DFT results

When TiInCl6 in R-3 is calculated with mBEEF (remark: doubtful: it includes the strain energy of another functional's geometry), the formation energy is -1.46 eV/atom.

When Al1 Cu1 Ga1 Pt1 in F-43m is calculated with DFT (LDA), the computed band gap is 0.00 eV.

We ran r2SCAN+SOC on Ag6 Cd1 In1 in P4/mmm and found that its mean atomic volume is 18.1 A^3/atom.

When Ga1 Hf2 O6 Rb1 in P4/mmm (at p = 5 GPa) is calculated with DFT-r2SCAN, the computed band gap is 2.24 eV.